r²SCAN run on VFeSi [Pnma, #62] finished: log moment slope with log volume = 2.29, hydrostatic bulk modulus = 171 GPa
r2SCAN+rVV10 run on Y2ZnTe [Cmcm, #63] finished: log moment slope with log volume = 2.12, hydrostatic bulk modulus = 64.5 GPa
r2SCAN+rVV10 run on MnGaAlSe4 [I-4, #82] finished: log moment slope with log volume = 0.06, hydrostatic bulk modulus = 41.7 GPa
r²SCAN run on FeCo2PdN [P4/mmm, #123] finished: log moment slope with log volume = 0.61, hydrostatic bulk modulus = 208 GPa